DFT results

formula & symmetry & system & method & average nearest-neighbour interatomic distance [Å] & vertical distance between the film's topmost and bottommost nuclei [Å] & smallest interatomic separation [Å] \\
\hline
ScZrTi$_2$P$_2$(100) slab & I4mm, No. 107 & 7.3 Å film & r2SCAN & 2.615 & 5.874 & 2.557 \\